First-principles data

crystal  system  method  clamped-ion e33 [C/m²]  e33^int [C/m²]  clamped-ion C33 [GPa]
polar orthorhombic (space group No. 29) Hf0.5Zr0.5O2 co-substituted with Al (3.12% of cation sites) and Gd (3.12% of cation sites) plus compensating O-site vacancies (1.56% of O sites)  σ = 0, Hf15Zr15AlGdO63 SQS (one configuration), monodomain, direction 1 = longest axis, direction 3 = +P defined from the fluorite structure  r2SCAN+rVV10  0.58  -2.10  435
polar Pca2₁ phase of HfO2 with 6.25 cat.% Tm and compensating vacancies on 1.56% of O sites  σ = 0, Hf30Tm2O63 SQS (one configuration), monodomain, direction 1 = longest axis, direction 3 = +P defined from the fluorite structure  r2SCAN+rVV10  0.58  -1.89  445